DFT results

DFT-r2SCAN run on La2Si2As2P3H (space group P21) finished: κL along the highest-κ direction at 300 K (r2SCAN, BTE) = 6.38 W/m-K
DFT-r2SCAN run on Cs3CuSiTe3Se (space group Cm) finished: optical dielectric constant calculated with r2SCAN = 4.41
DFT-r2SCAN run on Re2B (space group C2/m) finished: ΔHf = -0.25 eV per atom
Boltzmann equation in the hybrid HSE06, with Tl's mass set to 39 run on TlBaLaSi₃O₉ (space group P1̄, no. 2), temperature: 300, mass of: Tl, mass: 39.0 finished: orientationally averaged κph at T = 300 K from the BTE with HSE06 force constants and an artificial mass for one element = 0.90 W/m-K, largest principal value of the HSE06 BTE lattice thermal conductivity tensor at 300 K after mass substitution on one element = 1.02 W/m-K, smallest eigenvalue of κ_lat (HSE06, phonon BTE, T = 300 K, one element's mass altered) = 0.81 W/m-K, κL,max/κL,min at 300 K (HSE06 phonon BTE, mass of one element altered) = 1.25, HSE06-BTE mean phonon thermal conductivity κph at 300 K with no isotope disorder and the mass of one element substituted = 0.90 W/m-K, average phonon linewidth-to-frequency ratio at 300 K from the HSE06 Boltzmann transport equation with the mass of one element altered = 4.49 %
a thermal average over PBEsol's bands (fitted to HSE06's) run on α-AgGaO₂, carriers: electrons finished: n-type conductivity effective mass from HSE06 bands = 0.372 m0
HSE06+D3 run on AgHg₂GaSe₄ (space group I4̄2m, no. 121) finished: volume = 26.0 A^3/atom
r2SCAN+U run on MgCoCr₄O₈ (space group F4̄3m, no. 216) finished: mass density = 4.79 g cm⁻³, E_hull (compound itself excluded from the hull) = 1 meV/atom
DFT-PBEsol run on BaCu₃AuTe₂ (space group P4/nmm, no. 129) finished: magnetic moment per atom = 0.00 μB/atom